First-principles data

Formula; Case; Theory; Remark; O 1s binding energy shift without final-state effects, relative to the O average in the defect-free film [eV]; Change in the atom's initial-state O 1s binding energy on introducing the defect [eV]
a-InGaZnO₄ (cooling rate 270 K/ps); "O atom (bonded to 3 In; 3.90 Å from the defect) at interstitial H (charge -1; as H on metal; nearest metals In at 1.8 Å, In at 2.8 Å, Zn at 3.1 Å, Ga at 3.1 Å and Zn at 3.3 Å)"; r2SCAN; "not checked against measurements; a learned potential made the glass; usually not the lowest form at this charge; without the cell's charged background, about 0.2 eV higher per unit of positive charge; with the core hole its sign may differ"; -0.40; -0.38